According to BLYP, Pb_Ag (site 3 of 3) in Ag₃Cu₃P₂S₈ [P1, No. 1] (1 of 6 replaced) has a net spin moment of the cell of 0.994 μB and a largest spin moment on one atom of 0.166 μB.
At the SOGGA level, a neutral Se-on-Ga antisite in Ga2Se3 [I41md] (40-atom cell) shows a net spin moment of the cell of 0.999 μB and a largest spin moment on one atom of 0.282 μB.
According to LDA, Fe substituting for Ta (next to 5 Se and 1 Te) in Ta2W2Se7Te [Pm] (1 in 4) (remark: doubtful) has a net spin moment of the cell of 0.654 μB.
According to mBEEF, Hg_B in copper(I) tetracyanoborate [P4̄3m, No. 215] (1 of 4 replaced) has a net spin moment of the cell of 1 μB and a largest spin moment on one atom of 0.214 μB.
According to HSE06, Pd substituting for Ca in cubic CaSiO3 perovskite [Pm-3m] (1 in 8) has a net spin moment of the cell of 2 μB and a largest spin moment on one atom of 1.532 μB.
At the r²SCAN level, AsCs₃Fe₃Li₃S₅ [P1, No. 1] (pair in the far arrangement) shows a net spin moment of the cell of 22 μB, a largest spin moment on one atom of 3.386 μB and an interaction energy of the pair (negative for attraction) of -0.033 eV.
According to LDA, F_O (site 3 of 6) in BaO₈V₃ [P2₁/m, No. 11] (1 of 32 replaced) (remark: doubtful: the moment doesn't fit the electron count, so bands are partly filled on this k-mesh) has a net spin moment of the cell of 4.77 μB and a largest spin moment on one atom of 0.832 μB.
At the r²SCAN+D3(BJ) level, a neutral Nb vacancy in Cu3NbS2Te2 [Cmm2] (32-atom cell) (remark: doubtful: the moment doesn't fit the electron count, so bands are partly filled on this k-mesh) shows a net spin moment of the cell of 1.148 μB and a largest spin moment on one atom of 0.164 μB.
According to PBEsol, neutral Va_O (4-fold site) in Al₂BiFeO₆ [R3, No. 146] (calculated in a cell of 40 atoms) (remark: not the ground state) has a net spin moment of the cell of 18 μB and a largest spin moment on one atom of 3.736 μB.
According to HSE06, a neutral H interstitial in BaTiN2 [P4/nmm] (32-atom cell) (remark: doubtful) has a net spin moment of the cell of 0.000 μB and a largest spin moment on one atom of 0.000 μB.
At the PBEsol level, Sc_Sr in Ba₂Cl₆Sr [Immm, No. 71] (1 of 4 replaced) shows a net spin moment of the cell of 1 μB and a largest spin moment on one atom of 0.782 μB.
According to r²SCAN, Pt_Hg in zinc-blende mercuric selenide (1 of 16 replaced) (remark: doubtful: the moment doesn't fit the electron count, so bands are partly filled on this k-mesh) has a net spin moment of the cell of 0.963 μB and a largest spin moment on one atom of 0.378 μB.
According to r²SCAN, neutral Heᵢ in Br₆Cs₂FeNa [I4/mmm, No. 139] (calculated in a cell of 30 atoms) (remark: not the ground state; doubtful) has a net spin moment of the cell of 15 μB and a largest spin moment on one atom of 4.009 μB.
According to LDA, Sn_Al (site 2 of 2) in Al₂InN₃ [R3, No. 146] (1 of 8 replaced) (remark: doubtful) has a net spin moment of the cell of 0.119 μB and a largest spin moment on one atom of 0.023 μB.
At the N12-SX level, neutral Va_N (next to 4 Ga) in AsGa₂InN₂ [P3m1, No. 156] (calculated in a cell of 48 atoms) (remark: doubtful) shows a net spin moment of the cell of 0.000 μB and a largest spin moment on one atom of 0.002 μB.
According to r²SCAN, Cr_Ti in CuMoTiZr [F4̄3m, No. 216] (1 of 8 replaced) (remark: doubtful) has a net spin moment of the cell of 3.341 μB.
At the PBEsol level, P_O (site 6 of 7) in MoO₇SeZn₂ [P2₁, No. 4] (1 of 28 replaced) shows a net spin moment of the cell of 1 μB and a largest spin moment on one atom of 0.379 μB.
According to r²SCAN+D3(BJ)-ATM, a neutral Ga-on-Se antisite (site 3 of 3) in In3GaTeSe3 [Pmn21] (32-atom cell) (remark: doubtful: the moment doesn't fit the electron count, so bands are partly filled on this k-mesh) has a net spin moment of the cell of 0.778 μB and a largest spin moment on one atom of 0.159 μB.
According to N12, Se substituting for Cl in La2CN3Cl [Cmmm] (1 in 4) (remark: doubtful) has a net spin moment of the cell of 1 μB and a largest spin moment on one atom of 0.209 μB.
According to r²SCAN+rVV10, Pb substituting for Sc in ScAlO3 perovskite [Pnma] (1 in 8) has a net spin moment of the cell of 1 μB and a largest spin moment on one atom of 0.205 μB.
According to PBEsol, Ti_Fe in FeK₂O₄Tl [I4̄, No. 82] (1 of 4 replaced) (remark: not the ground state) has a net spin moment of the cell of 14.07 μB and a largest spin moment on one atom of 3.635 μB.
According to LDA, neutral Mo_Te in Mo₂S₃Te [C2/m, No. 12] (calculated in a cell of 24 atoms) has a net spin moment of the cell of 2 μB and a largest spin moment on one atom of 2.079 μB.
At the HSE06 level, Sn_V in Cl₆CsV [F4̄3m, No. 216] (1 of 4 replaced) (remark: doubtful) shows a net spin moment of the cell of 1 μB.
According to r²SCAN, In_Pb (site 1 of 2) in O₆Pb₃Sn [R3̄, No. 148] (8.33% In doping) (remark: doubtful) has a net spin moment of the cell of 0.986 μB.
According to r²SCAN+rVV10, neutral Fᵢ in AtCoO₆Pb [P312, No. 149] (calculated in a cell of 27 atoms) has a net spin moment of the cell of 1 μB and a largest spin moment on one atom of 0.241 μB.
At the WC level, Ga_Nb in Ba₂LaNbO₆ [C2/m, No. 12] (1 of 4 replaced) shows a net spin moment of the cell of 2 μB and a largest spin moment on one atom of 0.276 μB.
At the PBEsol level, Zr_Ta in rhombohedral Ba₂BiO₆Ta (1 of 4 replaced) (remark: doubtful) shows a net spin moment of the cell of 0.403 μB and a largest spin moment on one atom of 0.023 μB.
According to PBEsol, Bi substituting for Ge (4-fold site) in Ge3N4 [I41/amd] (1 in 12) (remark: doubtful) has a net spin moment of the cell of 0.206 μB and a largest spin moment on one atom of 0.032 μB.
According to r²SCAN, neutral Va_Ga (next to 3 N and 1 P) in Al₂Ga₄N₃P₃ [R3, No. 146] (calculated in a cell of 24 atoms) has a net spin moment of the cell of 1 μB and a largest spin moment on one atom of 0.235 μB.
At the TASK level, Mo_Mg in magnesium aluminum oxide [Cmcm, No. 63] (1 of 6 replaced) shows a net spin moment of the cell of 3.996 μB and a largest spin moment on one atom of 3.348 μB.
According to PBEsol, neutral Y_K (site 2 of 2) in BiK₂S₄Y [P2/m, No. 10] (calculated in a cell of 32 atoms) (remark: doubtful) has a net spin moment of the cell of 0.288 μB and a largest spin moment on one atom of 0.053 μB.
At the PBEsol+SOC level, Ta_Ti in gadolinium titanate pyrochlore (1 of 8 replaced) (remark: doubtful) shows a net spin moment of the cell of 54.84 μB, a largest spin moment on one atom of 6.707 μB and a largest orbital moment on one atom, in size of 0.079 μB.